DFT results

[HISS] O vacancy with extra NH, near the a-SiO2/a-InGaZnO4 interface, a-InGaZnO4 side of interface 2, d = 0.7 Å (remark: one site in one model; a lower structure may be missing; not checked against measurements): energy released on binding a free NH radical (positive if bound), charge +2 throughout = 2.28 eV, energy cost of removing the bound NH as a free radical when εF lies at the valence band maximum (VBM) of amorphous InGaZnO4 = 2.28 eV, energy released on attaching a gas-phase NH radical with EF midway between the VBM and CBM of amorphous InGaZnO4 = 2.28 eV, energy gained on binding a free NH radical with the Fermi level at the bottom of the amorphous InGaZnO4 conduction band = 5.30 eV
[HSE06] NH-decorated O vacancy near the interface of orthorhombic Hf0.5Zr0.5O2(100) on an amorphous Al2O3 layer, a-Al2O3 side of interface 1, d = 0.0 Å (remark: one site in one model; a lower structure may be missing; the passivant doesn't stay bonded at the defect; not checked against measurements): energy released on binding a free NH radical (positive if bound), charge +2 throughout = 1.74 eV, binding energy (positive if bound) relative to a free NH radical (Fermi level at the VBM of orthorhombic Hf0.5Zr0.5O2) = 5.01 eV
[HSE06] O vacancy with added NH near the interface of Al2O3 on Al0.25Ga0.75N(0001), 0.8 Å inside the a-Al2O3 layer, measured from interface 1 with the Ga-face (0001) of Al0.25Ga0.75N (remark: one site in one model; not checked against measurements): energy released on binding a free NH radical (positive if bound), charge +1 throughout = 3.80 eV, energy released on binding a free NH radical (positive if bound), charge 0 throughout = 5.85 eV, Eb (positive = bound) vs. free NH radical, EF = E_CBM of Al0.25Ga0.75N = 5.85 eV
[r2SCAN] O vacancy with extra NH, near the a-HfO2/a-In2O3 interface, a-In2O3 side of interface 1, d = 1.3 Å (remark: one site in one model; a nearby site is lower; a lower state of another sort isn't counted; a lower structure may be missing; the passivant doesn't stay bonded at the defect; the defect moves or rebonds away from this site; includes a wider rearrangement of the stack; an unsure charge correction; its depth differs with its charge; not checked against measurements): energy cost of removing the bound NH as a free radical when εF lies at the valence band maximum (VBM) of amorphous In2O3 = 6.58 eV, energy released on attaching a gas-phase NH radical with EF midway between the VBM and CBM of amorphous In2O3 = 4.33 eV